Calculated properties

Within r2SCAN meta-GGA, Y₂Ag₂Ge₃ in Cmcm is found to have a permittivity at 633 nm (ε1) of 7.4 and a permittivity at 633 nm (ε2) of 23.
FeCo7 in P4/mmm was studied in r2SCAN meta-GGA, where its permittivity at 633 nm (ε1) equals -8.6 and its permittivity at 633 nm (ε2) equals 24.
Ca₃ScZr₂As₆ in C2/m was studied in r2SCAN meta-GGA, where its permittivity at 633 nm (ε1) equals 3.6 and its permittivity at 633 nm (ε2) equals 13.
Within r2SCAN meta-GGA, ScRuCu4 in F-43m is found to have a permittivity at 633 nm (ε1) of 0.85 and a permittivity at 633 nm (ε2) of 32.
Ni₄Zn₃In in R-3m was studied in r2SCAN meta-GGA, where its permittivity at 633 nm (ε1) equals -6.2 and its permittivity at 633 nm (ε2) equals 12.
Y₄PdPt₃ in Pmm2 was studied in r2SCAN meta-GGA, where its permittivity at 633 nm (ε1) equals 0.25 and its permittivity at 633 nm (ε2) equals 12.
SrMgPd2Ga2 in P-3m1 was studied in r2SCAN meta-GGA, where its permittivity at 633 nm (ε1) equals -6.1 and its permittivity at 633 nm (ε2) equals 15.
Within r2SCAN meta-GGA, Cu₂AgGa₈ in C2/m is found to have a permittivity at 633 nm (ε1) of -28 and a permittivity at 633 nm (ε2) of 29.
TiCr₂Mn in F-43m was studied in r2SCAN meta-GGA, where its permittivity at 633 nm (ε1) equals -1.9 and its permittivity at 633 nm (ε2) equals 24.
Within r2SCAN meta-GGA, Cu₃AlTe₄ in P-43m is found to have a permittivity at 633 nm (ε1) of 1.7 and a permittivity at 633 nm (ε2) of 0.90.
Within r2SCAN meta-GGA, CaYGa₄ in P6/mmm is found to have a permittivity at 633 nm (ε1) of 1.2 and a permittivity at 633 nm (ε2) of 18.
A15 Mo3Al in Pm-3n was studied in r2SCAN meta-GGA, where its permittivity at 633 nm (ε1) equals 4.5 and its permittivity at 633 nm (ε2) equals 31.